Mn2AuZn [P4/mmm] by SevenNet-0 (machine-learned potential) -> volume per atom 16 Å³/atom
ordered LaGa0.5Al0.5O3 [C2/m], -0.5% biaxial strain in the (001) plane by SevenNet-0 (machine-learned potential) -> volume per atom 12 Å³/atom